Simulation summary

HSEsol gives CuPdSe₄ [P2/m] a DOS near E_F (about ±0.4 eV) of 0.328 states/eV per atom.

PBEsol gives CuNiP₄U₂ [P2₁/m] ((2+2) SL) a magnetization M of 0.39 μ_B/atom.

r2SCAN+SOC predicts that HfZrW2Si2 [Fmm2] has a computed band gap of 0.00 eV.

MS2 predicts that Cu₂HgS₂SbSe₂ [Fmm2] ((1+1) SL) (remark: doubtful: it includes the strain energy of another functional's geometry) has a heat of formation of -0.09 eV/atom.

MS2 predicts that CV₂ [P3̄m1] (remark: doubtful: the average over energy may be far from the value at the Fermi level itself, and can even change the other way) has a DOS near E_F (about ±0.4 eV) of 0.532 states/eV per atom.

PBEsol gives Sc4Te2SeS [R3m] (2 + 2 superlattice) a computed band gap of 0.00 eV.

PBEsol predicts that AuCuGaGeLa [P4̄m2] ((2+2) SL) has a heat of formation of -0.60 eV/atom.

HSE06 predicts that AgAuLa₂O₄ [P2] ((2+2) SL) has a computed band gap of 2.79 eV.

MACE-MPA-0 (machine-learned potential) gives Cl₅Rb₂Ti [P4/mmm] a heat of formation of -1.94 eV/atom.

PET-OMat-S (machine-learned potential) gives MnNbNi₂ [I4/mmm] a G_VRH of 70.84 GPa, a Young's modulus (Voigt–Reuss–Hill average) of 178.3 GPa, a c11 of 151.4 GPa, a c12 of 79.18 GPa, a c13 of 119.0 GPa and a c33 of 241.5 GPa.

r2SCAN+rVV10 gives an ultrathin sheet of ferrous chloride (bilayer, 180° twist, Cl on top of Cl) a work function φ of 5.42 eV.

HSE06 gives C₂TaZr [R3̄m] ((1+1) SL) a Debye temperature from elastic constants of 661.7 K.

RPA@r2SCAN predicts that AlB2-type TiB2 [P6/mmm] has a heat of formation of -1.05 eV/atom. Measurements on it find a formation enthalpy of -324.1 kJ/mol (hexagonal).

PBEsol predicts that gallium(III) telluride [I4₁md] has an effective mass of electrons of 0.33 mₑ. Experimentally, Ga2Te3 (α, cubic, F-43m) has an electron mass of 0.39 m_e.

r2SCAN predicts that hexagonal SnTi₃ has a DOS near E_F (about ±0.4 eV) of 1.106 states/eV per atom.

LDA gives AsInK [C2/m] (remark: doubtful: the gap is so narrow that the bands may be inverted) a harmonic mean of the directional hole effective masses of 0.691 mₑ.